At the HSE06 hybrid DFT level, Ag2HgGeTe4 [No. 121] (temperature: 300) shows a share of the heat-carrying phonons' scattering that is by four-phonon collisions at 300 K by the Boltzmann equation in HSE06 of 28.6 % and a free path beyond which half of the heat is carried at 300 K by the Boltzmann equation in HSE06 of 56.0 nm.
According to HSE06 hybrid DFT, Cu6ZnFe2Sn3S12 [No. 82] (temperature: 300) has a share of the heat-carrying phonons' scattering that is by four-phonon collisions at 300 K by the Boltzmann equation in HSE06 of 17.2 % and a free path beyond which half of the heat is carried at 300 K by the Boltzmann equation in HSE06 of 184.4 nm.
At the HSE06 hybrid DFT level, Mg2CoTa2O8 [No. 15] (temperature: 300) shows a share of the heat-carrying phonons' scattering that is by four-phonon collisions at 300 K by the Boltzmann equation in HSE06 of 4.7 % and a free path beyond which half of the heat is carried at 300 K by the Boltzmann equation in HSE06 of 30.2 nm.
At the HSE06 hybrid DFT level, HfVO4 [P2/c] (temperature: 300) shows a share of the heat-carrying phonons' scattering that is by four-phonon collisions at 300 K by the Boltzmann equation in HSE06 of 4.0 % and a free path beyond which half of the heat is carried at 300 K by the Boltzmann equation in HSE06 of 39.1 nm.
At the HSE06 hybrid DFT level, LiCrP2O7 (lithium chromium pyrophosphate) [No. 5] (temperature: 300) shows a share of the heat-carrying phonons' scattering that is by four-phonon collisions at 300 K by the Boltzmann equation in HSE06 of 28.6 % and a free path beyond which half of the heat is carried at 300 K by the Boltzmann equation in HSE06 of 13.3 nm.
According to HSE06 hybrid DFT, trirutile LiFe2F6 [No. 102] (temperature: 300) has a share of the heat-carrying phonons' scattering that is by four-phonon collisions at 300 K by the Boltzmann equation in HSE06 of 10.1 % and a free path beyond which half of the heat is carried at 300 K by the Boltzmann equation in HSE06 of 8.0 nm.
At the HSE06 hybrid DFT level, CuGeAsTe [No. 31] (temperature: 300) shows a share of the heat-carrying phonons' scattering that is by four-phonon collisions at 300 K by the Boltzmann equation in HSE06 of 12.2 % and a free path beyond which half of the heat is carried at 300 K by the Boltzmann equation in HSE06 of 100.4 nm.
According to HSE06 hybrid DFT, LaMoO3 [No. 62] (temperature: 300) has a share of the heat-carrying phonons' scattering that is by four-phonon collisions at 300 K by the Boltzmann equation in HSE06 of 6.9 % and a free path beyond which half of the heat is carried at 300 K by the Boltzmann equation in HSE06 of 38.3 nm.
According to HSE06 hybrid DFT, ZrVF6 [Fm-3m] (temperature: 300) has a share of the heat-carrying phonons' scattering that is by four-phonon collisions at 300 K by the Boltzmann equation in HSE06 of 29.0 % and a free path beyond which half of the heat is carried at 300 K by the Boltzmann equation in HSE06 of 8.5 nm.
According to HSE06 hybrid DFT, brunogeierite (iron orthogermanate) (temperature: 300, grain: 1) has a share of the heat-carrying phonons' scattering that is by four-phonon collisions at 300 K by the Boltzmann equation in HSE06 of 3.6 % and a free path beyond which half of the heat is carried at 300 K by the Boltzmann equation in HSE06 of 40.1 nm.
At the HSE06 hybrid DFT level, double perovskite Ba2NiMoO6 [No. 225] (temperature: 300) shows a share of the heat-carrying phonons' scattering that is by four-phonon collisions at 300 K by the Boltzmann equation in HSE06 of 8.1 % and a free path beyond which half of the heat is carried at 300 K by the Boltzmann equation in HSE06 of 27.9 nm.
According to HSE06 hybrid DFT, HgTe [F-43m] (temperature: 300) has a share of the heat-carrying phonons' scattering that is by four-phonon collisions at 300 K by the Boltzmann equation in HSE06 of 60.5 % and a free path beyond which half of the heat is carried at 300 K by the Boltzmann equation in HSE06 of 138.1 nm.
According to HSE06 hybrid DFT, Mg4VO5 [R-3m] (temperature: 300) has a share of the heat-carrying phonons' scattering that is by four-phonon collisions at 300 K by the Boltzmann equation in HSE06 of 11.2 % and a free path beyond which half of the heat is carried at 300 K by the Boltzmann equation in HSE06 of 22.0 nm.
According to HSE06+D3, Ge2Te3 [No. 162] has a share of the heat-carrying phonons' scattering that is by four-phonon collisions at 300 K by the Boltzmann equation in HSE06 of 5.8 % and a free path beyond which half of the heat is carried at 300 K by the Boltzmann equation in HSE06 of 23.7 nm.
At the HSE06 hybrid DFT level, GeSe2 (germanium diselenide) [No. 227] (temperature: 300) shows a share of the heat-carrying phonons' scattering that is by four-phonon collisions at 300 K by the Boltzmann equation in HSE06 of 4.2 % and a free path beyond which half of the heat is carried at 300 K by the Boltzmann equation in HSE06 of 28.9 nm.
At the HSE06 hybrid DFT level, SrFe2OS2 [No. 59] (temperature: 300) shows a share of the heat-carrying phonons' scattering that is by four-phonon collisions at 300 K by the Boltzmann equation in HSE06 of 12.3 % and a free path beyond which half of the heat is carried at 300 K by the Boltzmann equation in HSE06 of 23.5 nm.